{"compound": "KAg5Se", "space_group": "P4/nmm, tetragonal", "method": "r²SCAN+rVV10", "highest plasma frequency of any direction [eV]": 4.52, "difference between the highest and the lowest plasma frequency [eV]": 3.81}
{"compound": "WTeO5", "space_group": "P2_1, monoclinic", "system": "gap: HSE06, wavelength: 589, thickness: 500", "method": "an independent-particle absorption spectrum (r²SCAN+rVV10, shifted to HSE06's gap)", "computed height of the onset of absorption above the band gap [eV]": 0.16, "spread of the onset of absorption between polarisations [eV]": 0.41, "absorption coefficient at 589 nm [per μm]": 0.00, "limiting solar efficiency of a film 500 nm thick [%]": 0.5, "refractive index at 589 nm": 2.26, "birefringence at 589 nm": 0.205}
{"compound": "Li4PdBi5", "space_group": "P4/mmm", "method": "a learned potential, on a structure that the potential relaxed and DFT didn't", "volume by a learned potential, on a structure that it relaxed and DFT didn't [Å³ per atom]": 22.74, "formation energy by a learned potential, on a structure that it relaxed and DFT didn't [eV per atom]": -0.380, "energy above rivals by a learned potential, on a structure that it relaxed and DFT didn't [meV per atom]": 36}
{"compound": "ordered Sn0.5Ge0.5F2", "space_group": "P2_1, monoclinic", "method": "optB86b-vdW", "volume [Å³ per atom]": 17}
{"compound": "calcite-type GaBO3", "method": "DFT (r2SCAN)", "hole mass in the heaviest direction [mₑ]": 3.39, "holes' distance to the next band at their edge [eV]": 0.00, "least vertical distance from the electrons' band to the next, near its edge [eV]": 2.19, "holes' least distance to the next band, among the states near their edge [eV]": 0.00}
{"compound": "RbAu(SeO4)2", "space_group": "C2/m, monoclinic", "method": "r²SCAN+rVV10", "density [g/cm³]": 5.22, "energy above competing phases [meV/atom]": -16, "cohesive energy [eV/atom]": 3.57}
{"compound": "CsSbAsF7", "space_group": "Cm", "method": "DFT (r2SCAN)", "formation energy [eV per atom]": -2.5}
{"compound": "FeAlO2(OH)2", "space_group": "Pm, monoclinic", "method": "r²SCAN+rVV10", "formation energy [eV per atom]": -2.0}
{"compound": "Ca3PdPt2Cd3", "space_group": "P-62m, hexagonal", "method": "DFT (r2SCAN)", "volume [Å³ per atom]": 22}
{"compound": "La2O2(CO3)", "space_group": "Cmcm, orthorhombic", "method": "r²SCAN+D4", "density [g/cm³]": 5.37, "energy above competing phases [meV/atom]": 22}
{"compound": "PmTaO4", "space_group": "P2_1/c, monoclinic", "method": "r²SCAN, of the electrons alone, at long wavelengths", "refractive index": 2.157, "birefringence": 0.049}
{"compound": "Sr2ScSbO6", "space_group": "Fm-3m", "method": "hybrid DFT (HSE06)", "computed band gap [eV]": 5.9}
{"compound": "SrMoO4", "space_group": "P4/nbm", "method": "r²SCAN+rVV10", "density [g/cm³]": 4.80, "cohesive energy [eV/atom]": 5.99, "experimental value": "SrMoO4 (I41/a): density = 4.662 g/cm³ (298 K)"}
{"compound": "InOCl", "space_group": "Pmmn, orthorhombic", "system": "gap: own, wavelength: 2000, thickness: 500", "method": "r²SCAN+rVV10", "birefringence at 2000 nm": 0.110, "Abbe number": 22.2}
{"compound": "Zn2(SO4)S", "space_group": "P2_1, monoclinic", "method": "DFT (r2SCAN)", "density-of-states mass of the electrons [mₑ]": 0.40, "electron mass in the lightest direction [mₑ]": 0.26, "electron mass in the heaviest direction [mₑ]": 0.62, "electrons' distance to the next band at their edge [eV]": 0.46, "density-of-states mass of the holes [mₑ]": 3.85, "hole mass in the lightest direction [mₑ]": 1.82}
{"compound": "Li8OF3", "space_group": "R-3m, rhombohedral", "method": "r²SCAN+rVV10", "least plasma energy over polarisations [eV]": 1.38, "share of sunlight that a flat surface absorbs [%]": 34, "plasmonic quality −ε1/ε2 at 633 nm": 8.56, "reflectance at 633 nm [%]": 65}
{"compound": "TlPb2Nb3O10", "space_group": "C2/m, monoclinic", "method": "DFT (r2SCAN)", "density-of-states mass of the electrons [mₑ]": 1.97, "electron mass in the lightest direction [mₑ]": 1.18, "electron mass in the heaviest direction [mₑ]": 3.09, "electrons' distance to the next band at their edge [eV]": 0.00, "density-of-states mass of the holes [mₑ]": 11.44, "hole mass in the lightest direction [mₑ]": 12.25}
{"compound": "InSbSi2Te6", "space_group": "R3, rhombohedral", "method": "r²SCAN+rVV10", "hole mass in the heaviest direction [mₑ]": 1.27, "holes' distance to the next band at their edge [eV]": 0.66, "electrons' least distance to the next band, among the states near their edge [eV]": 0.99, "holes' least distance to the next band, among the states near their edge [eV]": 0.37, "complexity factor of the electrons": 6.0}
{"compound": "Li3Be2I7", "space_group": "C2/m, monoclinic", "method": "DFT (r2SCAN)", "formation energy [eV per atom]": -1.0}
{"compound": "CdI2-type GeI2", "space_group": "P-3m1, trigonal", "method": "r²SCAN+rVV10", "lowest optical vibration at Γ [cm⁻¹]": 60, "highest vibration at Γ, with the longitudinal shift [cm⁻¹]": 188, "least principal static permittivity": 6.10}
{"compound": "Hf3Ge2", "space_group": "P4/mbm, tetragonal", "method": "DFT (r2SCAN)", "volume [Å³ per atom]": 19}
{"compound": "Be(BF4)F", "space_group": "Cc, monoclinic", "method": "r²SCAN+rVV10", "computed least direct gap [eV]": 9.24}
{"compound": "Mg6SbPN2", "space_group": "P4/mmm", "method": "hybrid DFT (HSE06)", "net magnetic moment [μB per atom]": 0.0}
{"compound": "AlO(OH)", "space_group": "Pmn2_1, orthorhombic", "method": "r²SCAN+rVV10", "computed band gap [eV]": 6.8}